Calculated properties

r2SCAN, from the Fermi surface run on MnNi3Ga (C2/c) finished: average plasma frequency ωp = 3.62 eV
r2SCAN, from the Fermi surface run on Zn5Al7 (Pmm2) finished: average plasma frequency ωp = 9.22 eV